DFT results

- GaN:Y (8.33 cat%), layered hexagonal structure with the layers fixed flat, clamped to the wurtzite phase's (0001) plane at +3% biaxial strain, one quasi-random Ga44Y4N48 cell: HSE06 on r2SCAN+rVV10 geometries (remark: not checked against measurements) relative energy (wurtzite film = 0) 381.5 meV per formula unit
- free-standing (01-11) film of 6 cation layers cut from hexagonal (P-3m1) La2O3, indexed on a 3.9 × 3.9 × 6.1 Å cell, 2×1 cell, with 5 HF taken up on each face per 55 Å² cell: one-shot HSE06 on r2SCAN+rVV10 orbitals and geometries (remark: this method missed its lab check; sensitive to the arrangement of H; the k-mesh can miss a band edge) bulk-referenced ionization potential (average of the two surfaces) 6.72 eV
- m-ZrO$_{2}$, Hf–H defect pair (Hf$_{Zr}$–H$_{i}$), charge +1, C1 symmetry, atom: the defect's H, with 1 O and 1 Hf as neighbours: r²SCAN largest eigenvalue of the on-site force-constant matrix (all other atoms held fixed) 43.1 eV/Å², on-site force constant along the intermediate principal axis (all other atoms fixed) 3.02 eV/Å², on-site force constant along the softest direction (all other atoms fixed) 1.96 eV/Å², harmonic zero-point energy difference (H minus D) 89 meV
- a free-standing (110) film of 6 cation layers cut from tetragonal (P42/nmc) Hf0.5Zr0.5O2, indexed on a 3.6 × 3.6 × 5.2 Å cell, Hf and Zr in alternate planes, with 4 H2O taken up on each face per 26 Å² cell: one-shot HSE06 on r2SCAN+rVV10 orbitals and geometries (remark: not checked against measurements; some molecules are loosely bound and turn easily; sensitive to the arrangement of H; the k-mesh can miss a band edge) VBM depth below the mean vacuum level of the two faces 7.33 eV, electron affinity χ (two-surface average) 1.23 eV, calculated band gap (counting any surface states) 6.1 eV
- HfO2 (Pca21), interstitial Ni: r2SCAN with HSE06 band edges (remark: a lower state may be missing; less sure for a partly filled d or f shell; the host's gap may be too narrow) trap level E$_{t}$ − E$_{v}$ (0/2−) 4.87 eV, trap depth E$_{c}$ − E$_{t}$ (0/2−) 1.22 eV
- wurtzite AlN with Zn on 2.08% of the cation sites and O on 2.08% of the anion sites, stress-free, one quasi-random Al47ZnN47O cell: r2SCAN+rVV10 effective coordination number of Al 4.0, average bond distance of Al to its bonded neighbors 1.888 angstrom, effective coordination number of Zn 3.6, average bond distance of Zn to its bonded neighbors 1.994 angstrom, effective coordination number of N 4.0, average bond distance of N to its bonded neighbors 1.889 angstrom
- NH$_{3}$/Ir(111) adsorption system: detailed balance with unit sticking on optB88-vdW//rev-vdW-DF2 (remark: the same calculation in rev-vdW-DF2 missed its lab check on binding energies) log10(k$_{d}$/s⁻¹) for desorption at 200 °C 3.1, log10(k$_{d}$/s⁻¹) for desorption at 300 °C 5.2, log10(k$_{d}$/s⁻¹) for desorption at 400 °C 6.7
- diamond cubic Si, C–N defect pair (C$_{i}$–N$_{i}$), charge -1, Cs symmetry, local vibrational mode: the highest of 6, mainly a stretch of Si-C: r²SCAN change in harmonic vibrational frequency on ¹⁵N labelling of the ¹⁴N atom of the defect -3.6 cm-1, Δω$_{harm}$ (¹²C→¹³C at defect C) -34.1 cm-1, harmonic frequency shift on substituting ³⁰Si for ²⁸Si at a neighboring site 1.77 Å from the defect C atom -2.5 cm-1
- amorphous ternary oxide containing indium and zinc in a mole ratio of 1 to 3, O atom (bonded to 2 In and 2 Zn; 3.19 Å from the defect) at an O vacancy holding one H (charge -1; as H on metal; the missing O was bonded to 1 In and 3 Zn; nearest metals Zn at 1.5 Å, Zn at 2.0 Å, Zn at 2.1 Å, In at 2.1 Å and In at 3.5 Å): HSE06 on r2SCAN geometries (remark: such values missed their lab check; a learned potential made the glass; it may ionize in a larger cell; metals trap two of the electrons, and in HSE06 such forms are almost never as stable as charge +1) ¹⁷O C_Q 3.04 MHz
- MgSiO$_{3}$ glass, reaction Si-O + NH3 → Si-NH2 + H-O of one molecule with one Si-O bond, at the bond with the lowest transition state found: PBE0-D3(BJ) on r2SCAN+rVV10 geometries (remark: barely checked against measurements; a learned potential made the glass; probably about 0.2 eV too low, to judge by coupled cluster on molecules; the search is unsure in glasses with a metal; the attacked bond doesn't fully break; a higher saddle may lie on the way; includes the molecule's move from another atom, where it may react more easily) reaction barrier measured from the molecule's most stable state beside the bond 1.43 eV
- ordered Ga$_{0.125}$Al$_{0.875}$N (Cm, monoclinic), interstitial Na atom (Na$_{i}$), an ordered alloy: r²SCAN (remark: this charge state isn't settled) d$_{min}$(Na–N), q = -1 2.21 angstrom
- gas-phase dissociative ionization e⁻ + SnMeF → SnF + CH3⁺ + 2 e⁻: PBE0-D3(BJ)//ωB97X-D3(BJ) (remark: not checked against measurements) thermodynamic threshold (T = 0 K) 12.36 eV
- gaseous GaCl2H, the monomer of Ga2Cl4H2, from the crystal with space group C2/c, 2 formula units per primitive cell: rev-vdW-DF2 permanent dipole moment 1.75 D, minimum harmonic wave number 131 cm-1
- HfCpNCl2 adsorbed on Hf/N-terminated HfN(100): optB88-vdW//rev-vdW-DF2 (remark: the same calculation in rev-vdW-DF2 missed its lab check; the program warned about an electronic state) energy of formation from Hf(s), CH$_{4}$(g), HCl(g), NH$_{3}$(g) and H$_{2}$(g) -1.78 eV
- MgO (Fm$\bar{3}$m, cubic), struck O lattice atom, bonded to 6 Mg, 184-atom cell at 0 K, kicked about 3° off [110], 44° from pointing at a bonded neighbour, on a line that passes 0.2 Å from the O atom 3.0 Å ahead, one trajectory after a recoil of 20.6 eV: r2SCAN molecular dynamics number of surviving Mg vacancies 0.00, number of surviving O vacancies 1, number of displaced atoms remaining (interstitial, off-site or antisite) 2, like-atom replacement count 1, final PKA displacement 2.9 angstrom
- breaking of the Si-N bond in a cluster model of SiCN, Si(NH$_{2}$)$_{3}$-NHCH$_{3}$, by HF with H$_{3}$O⁺ participation in the aqueous phase, 3 further explicit waters, etchant at 1 mol/L, its parts already together, associative path: r2SCAN-D4/SMD//B3LYP-D4 (remark: this method missed its lab check) Gibbs free energy change for forming the third intermediate (adduct) from the isolated reactants at 25 °C -128.6 kJ/mol, free energy of the fourth transition state (forming the Si–F bond) with respect to the isolated reactants at 25 °C -86.8 kJ/mol, relative Gibbs energy of intermediate 4 (adduct, 25 °C, separated reactants taken as zero) -165.7 kJ/mol, ΔG(TS5, Si-N breaking) at 25 °C relative to separated reactants -122.5 kJ/mol, free energy of the product complex with respect to the isolated reactants at 25 °C -215.4 kJ/mol
- rutile TiO2 with 1 Ca for Ti and 2 interstitial H in 8 formula units, lowest arrangement found, stress-free, space group Cm, the ideal rutile cell's axes a ≤ b, single domain at 0 K and fixed strain: r2SCAN+rVV10 with PBEsol's Born charges and ε∞ (remark: this method missed its lab check; undoped rutile TiO2 comes out much too soft) large-signal ε$_{r}$ (E ∥ b, ±1 MV/cm) 71.2, field-induced polarization at 1 MV/cm along the b axis, for the stiffer field polarity 5.86 μC cm⁻², volumetric capacitive energy density at 1 MV cm⁻¹ along b, for the field sign giving the smaller induced polarization 2.86 J/cm³, induced polarization ΔP at E = 1 MV/cm in the more polarizable sense of b 6.57 μC cm⁻², volumetric capacitive energy density at 1 MV cm⁻¹ along b, for the field sign giving the larger induced polarization 3.33 J/cm³
- H$_{2}$_ad → 2 H_ad on Ru(0001) with a preadsorbed O layer of 11.8 atoms nm⁻², 1.02 nm² cell: rev-vdW-DF2 TS bond distance of the cleaving H–H bond 1.26 angstrom, ν‡ (magnitude of the imaginary frequency, fixed slab) 773 cm-1, net atomic Bader charges summed over the adsorbate in the transition state -0.10 e, zero-point energy contribution to the forward activation barrier 0.00 eV
- CH$_{2}$CC adsorbed on the Al-terminated Al$_{3}$Ta(110) surface: RPBE//rev-vdW-DF2 (remark: the same calculation in rev-vdW-DF2 missed its lab check) ΔE$_{f}$ [CH$_{4}$(g)/H$_{2}$(g) reference] 5.09 eV
- a-SiO$_{2}$ with OH coverage of 4.1 nm⁻², N atom (in a molecule with no bond to the surface; bonded to 2 C and Hf; one of 3 alike) of intact adsorbed HfCp(NMe2)3, coverage 0.69 per nm²: HSE06 ΔSCF on r2SCAN+rVV10 geometries (remark: its lab check passed, but had no case like this; one small patch, and a learned potential made the glass; the surface is metastable, as it has a lower form; at best metastable, as a reacted form is lower) N 1s core ionization energy (relative to the vacuum level of the surface with no adsorbate, calibrated using one experimental peak) 403.49 eV
- IrO$_{2}$F + F⁺ + 2e⁻ channel in the electron ionization of gas-phase IrO$_{2}$F$_{2}$: ωB97M-V//ωB97X-D3(BJ) (remark: not checked against measurements; unsure, as CCSD(T) disagrees) thermodynamic threshold (T = 0 K) 19.55 eV
- oxygen ingress at the Ni/Si-terminated (111) face of NiSi, axes b < a < c, the most weakly bound atom of an adsorbed layer of 5.2 O atoms/nm² (4 per cell), with the others left on the surface, from its most stable site on the surface to that up to 2.15 Å deep: BEEF-vdW on rescaled rev-vdW-DF2 geometries (remark: not checked against measurements; the layer reconstructs the surface, and other reconstructions may be lower; the saddle leads to a state with a displaced host atom) overall ΔE‡ (no ZPE correction) 2.13 eV
- oxidation of the In–As bond in InAs (modeled as the cluster In(OH)$_{2}$(H$_{2}$O)-AsH$_{2}$) by H$_{2}$O$_{2}$ together with H$_{3}$O⁺ in water, 3 further explicit waters, etchant at 1 mol/L, its parts already together, multistep oxidation: LC-ωPBE-D3(BJ)/SMD//B3LYP-D4 (remark: this method missed its lab check; includes the metal's uptake of water; the metal may hold too few waters) ΔG of the reactant complex vs. separated reactants (25 °C) -54.3 kJ/mol, Gibbs energy of the first transition state relative to the separated reactants (As-O forms, O-O breaks and 2 H transfers, 25 °C) 84.0 kJ/mol, Gibbs energy of the first intermediate relative to the separated reactants (with the bond whole and no new group other than water on the metal after the oxidant has split, 25 °C) -318.4 kJ/mol, ΔG(TS2, 2 H transfers) vs. separated reactants at 25 °C -314.8 kJ/mol, Gibbs energy of the second intermediate relative to the separated reactants (with the bond whole and no new group other than water on the metal after the oxidant has split, 25 °C) -336.8 kJ/mol, free energy of the In–O bond-forming transition state TS3 relative to the isolated reactants at 25 °C -321.6 kJ/mol
- the aqueous cleavage of the Si-N bond of SiH(NH2)2-NHSiH3 (a cluster model of hydrogen-rich nitride or polysilazane) by HF2⁻, 3 further explicit waters, etchant at 1 mol/L, associative path: ωB97M-V/SMD//B3LYP-D4 (remark: this method missed its lab check; the change with temperature is unreliable; probably overstates the barrier, as another protonated group would leave first; ωB97M-V's Si-N barriers are far below those from measured etch rates) activation free energy at 80 °C (largest rise from the reactants or any earlier minimum) 68.0 kJ/mol, log₁₀(k$_{TST}$/s⁻¹) per bond (80 °C, [etchant] = 1 M) 2.8
- step MoI$_{4}$* + H* → MoI$_{3}$* + HI* on the Si-terminated (112) facet of the tetragonal phase of MoSi$_{2}$: harmonic transition-state theory on RPBE//rev-vdW-DF2 (remark: close to its periodic image, so may depend on the cell's size; further bonds break past the saddle) log10 of the forward rate constant in s⁻¹ at 200 °C, per site at unit coverages -5.7, log10 of the forward rate constant in s⁻¹ at 300 °C, per site at unit coverages -2.4, log10 of the forward rate constant in s⁻¹ at 400 °C, per site at unit coverages -0.1, log10 k$_{b}$ (s⁻¹ per site, unit coverages) at 300 °C -6.1
- gas-phase ion-pair formation e⁻ + BMe2(NSi2H6) → BMe2⁺ + NSi2H6⁻ + e⁻: r2SCAN-D4//ωB97X-D3(BJ) (remark: not checked against measurements) thermodynamic threshold (T = 0 K) 8.63 eV
- CHCHCHCHCHCH$_{2}$CHC on Al-terminated θ-CuAl$_{2}$(001): rev-vdW-DF2 Bader net charge Q$_{ads}$ -4.29 e, adsorption-induced work function change at a coverage of one adsorbate per 1.46 nm² -0.08 eV, largest harmonic frequency of the adsorbed species 2993 cm-1
- gaseous NBr2⁻, triplet, in loosely held pieces, anion of: nitrogen dibromide: r2SCAN-D4//ωB97X-D3(BJ) triplet-to-singlet electronic energy change 0.50 eV
- bare Mo(110) surface relative to amorphous SiO$_{2}$ with 4.1 OH nm⁻², initial uptake of Mo(CO)6 after the inhibitor (dimethylamino)trimethylsilane (100 Pa; a layer with a one-molecule gap in each cell wherever it stays), precursor at 10 Pa: transition-state theory on r2SCAN+rVV10 (no better than guessing on published processes) (remark: this method missed its lab check on sticking probabilities; first steps on ideal surfaces, not a film's selectivity; one patch of a glass that a learned potential made; the slab has a lower form; this approach missed its lab check on selectivity; uptake on Mo(110) may be too high; uptake on SiO2 is rough) log10 of the relative uptake rate on Mo(110) versus SiO$_{2}$ at 150 °C 14.3, log10 of the relative uptake rate on Mo(110) versus SiO$_{2}$ at 250 °C 12.3
- aluminum interstitial in amorphous SiOCN with 11% hydrogen, charge +1, mean over cells: r²SCAN (remark: not checked against measurements; the glass is a bond-switching model) ΔE‡ for 10 Å migration from the lowest-energy site 3.03 eV
- ligand-exchange pathway from Ni(CH$_{2}$CHCH$_{2}$)$_{2}$ + Si$_{2}$H$_{6}$ to NiH(CH$_{2}$CHCH$_{2}$) + CH$_{2}$CHCH$_{2}$SiH$_{2}$SiH$_{3}$ in the gas phase: PW6B95-D3(BJ)//ωB97X-D3(BJ) (remark: not checked against measurements; the saddle lies below the separated products) activation enthalpy at 298 K relative to the separated reactants on the singlet surface 66.3 kJ/mol
- GeH$_{3}$⁺ + SiH$_{3}$ + 2e⁻ channel in electron ionization of gas-phase GeH$_{3}$(SiH$_{3}$): r2SCAN-D4//ωB97X-D3(BJ) (remark: not checked against measurements) thermodynamic threshold (T = 0 K) 11.08 eV